{"compound": "tetragonal HfTiNbSn", "space_group": "P4mm, tetragonal", "system": "+0.8% biaxial strain in the (001) plane", "method": "r2SCAN+SOC", "density of states within about 0.2 eV of the Fermi level [states/eV per atom]": 0.662, "mean Fermi velocity [10⁵ m/s]": 3.789, "energy relative to the unstrained cell [meV/atom]": 1.546, "mean in-plane stress, positive in tension [GPa]": 1.560}
{"compound": "tetragonal Rh3Co5", "space_group": "I-4m2, tetragonal", "system": "on the lattice of Rh3Ir5", "method": "DFT-r2SCAN", "density of states within about 0.2 eV of the Fermi level [states/eV per atom]": 0.748, "spin polarisation near the Fermi level [%]": -73.43, "largest spin moment on one atom [μB]": 2.251}
{"compound": "hexagonal MoReTe4", "space_group": "P-6m2, hexagonal", "method": "rev-vdW-DF2", "remark": "doubtful: the average over energy may be far from the value at the Fermi level itself, and can even change the other way", "density of states within about 0.2 eV of the Fermi level [states/eV per atom]": 0.667}
{"compound": "orthorhombic Ta2W3C2N3", "space_group": "Amm2, orthorhombic", "system": "-1.5% biaxial strain in the (010) plane", "method": "DFT-PBEsol", "remark": "doubtful: the differences between the cells may be largely numerical noise or rounding", "density of states within about 0.2 eV of the Fermi level [states/eV per atom]": 0.183}
{"compound": "cubic PtZn7", "space_group": "Fm-3m, cubic", "system": "+1.5% biaxial strain in the (110) plane", "method": "SCAN", "density of states within about 0.2 eV of the Fermi level [states/eV per atom]": 0.230}
{"compound": "LaCu3P2", "space_group": "P-3m1", "method": "DFT-PBEsol", "density of states within about 0.2 eV of the Fermi level [states/eV per atom]": 0.107}
{"compound": "LaYBiO2", "space_group": "P4/mmm", "method": "DFT-r2SCAN", "density of states within about 0.2 eV of the Fermi level [states/eV per atom]": 0.134}
{"compound": "hexagonal Mo4HfSiN2", "space_group": "P-6m2, hexagonal", "method": "DFT-r2SCAN", "density of states within about 0.2 eV of the Fermi level [states/eV per atom]": 0.746, "shear modulus (Hill average) [GPa]": 25.11, "Young's modulus (Hill average) [GPa]": 72.37, "elastic constant C11 [GPa]": 214.9, "elastic constant C12 [GPa]": 178.6, "elastic constant C13 [GPa]": 191.0}
{"compound": "orthorhombic TiSiGe", "space_group": "Fdd2, orthorhombic", "method": "optB88-vdW", "density of states within about 0.2 eV of the Fermi level [states/eV per atom]": 0.376}
{"compound": "rhombohedral Sc2InN", "space_group": "R-3m, rhombohedral", "system": "+1% uniaxial strain along [0001]", "method": "AM05", "density of states within about 0.2 eV of the Fermi level [states/eV per atom]": 0.529, "mean Fermi velocity [10⁵ m/s]": 4.429}
{"compound": "tetragonal TiNbSb", "space_group": "P4/nmm, tetragonal", "method": "r2SCAN+rVV10", "density of states within about 0.2 eV of the Fermi level [states/eV per atom]": 0.499}
{"compound": "tetragonal YPdAl5", "space_group": "P4/mmm, tetragonal", "system": "+1% uniaxial strain along [100], other dimensions held", "method": "DFT-r2SCAN", "density of states within about 0.2 eV of the Fermi level [states/eV per atom]": 0.290, "energy relative to the unstrained cell [meV/atom]": 1.120, "uniaxial stress, positive in tension [GPa]": 1.945}